| Compound | Space group | Theory | Formation enthalpy [eV/atom] |
|---|---|---|---|
| NaAu3TiTe4 | P-43m | SevenNet-l3i5 (machine-learned potential) | -0.5 |
| Ir2Pt | I4/mmm | PET-OMAD-S (machine-learned potential) | 0.0 |